DFT results

amorphous In-Ga-Zn-O (In:Ga:Zn = 3:1:2), In atom (bonded to 6 O; 3.12 Å from the defect) at interstitial H (charge -1; as a hydroxyl; nearest metals Zn at 2.4 Å, Zn at 2.4 Å, In at 2.6 Å, In at 2.7 Å and In at 2.9 Å); r²SCAN (remark: not checked against measurements; a learned potential made the glass; the structure isn't a minimum in HSE06; it may ionize in a larger cell; metals trap two of the electrons, and in HSE06 such forms are almost never as stable as charge +1; includes a lasting rearrangement of the glass; without the cell's charged background, about 0.2 eV higher per unit of positive charge; with the core hole its sign may differ); initial-state In 1s binding-energy shift (relative to its element's mean in the defect-free film) -0.10 eV; initial-state In 1s binding-energy shift (relative to the same atom without the defect) -0.32 eV
amorphous In2O3, In atom (bonded to 5 O and 1 H; to 6 O without the defect; 2.25 Å from the defect) at an O vacancy holding two H (charge +2; as one H on metal and a hydroxyl; the missing O was bonded to 4 In; nearest metals In at 2.0 Å, In at 2.3 Å, In at 2.4 Å, In at 3.0 Å and In at 3.7 Å); r²SCAN (remark: not checked against measurements; a learned potential made the glass; without the cell's charged background, about 0.2 eV higher per unit of positive charge; with the core hole its sign may differ); initial-state In 1s binding-energy shift (relative to its element's mean in the defect-free film) 0.44 eV; initial-state In 1s binding-energy shift (relative to the same atom without the defect) 0.28 eV